| compound | symmetry | case | experimental value | method | calculated E_gap [eV] |
|---|---|---|---|---|---|
| alpha-Bi2O3 | P21/c | -1% uniaxial strain along [100] | unstrained Bi2O3 (P21/c): band gap = 2.8 eV (approximate) | evGW0@r2SCAN | 3.28 |